First-principles data

Crystal & Space group & Case & Method & Theoretical band-gap energy [eV] \\
\hline
C46H26Br6N8O12 & #2 & under 1 GPa pressure & HSE06+D3(BJ) & 2.2 \\
Ba3In2As2P2 & Cm & - & HSE06 & 0.8 \\
ScCu2Al3 & #191 & - & HSE06 & 0.0 \\
K2CuAgHf2Se6 & #38 & - & HSE06 & 1.2 \\